crystal & case & theory & distance between the Si and C atoms that become bonded in the reaction [Å] & MBO of the Si–C bond that forms in the reaction \\
\hline
gas-phase ligand-exchange intermediate (reactants Pt(CH$_{2}$CHCH$_{2}$)$_{2}$ + SiH$_{2}$Cl$_{2}$, products Pt(CH$_{2}$CHCH$_{2}$)Cl + SiH$_{2}$ClCH$_{2}$CHCH$_{2}$) & S = 0, has the new Pt–Cl bond and the Pt–C bond to be cleaved, lacks the other reacting bonds & ωB97X-D3(BJ) & 2.94 & 0.15 \\